Calculations on tetragonal Mg-Mn-Pd compound Mg4MnPd5(110) (P4/mmm, tetragonal) (8.5 Å film) with GGA-PBEsol (remark: not the ground state; doubtful) yield a D(E) averaged from about 0.2 eV below to about 0.2 eV above E_F of 0.426 states/eV per atom.

With HSE, we obtain for monoclinic Ba2ZnPAs (P21/m, monoclinic) a theoretical E_gap of 1.02 eV.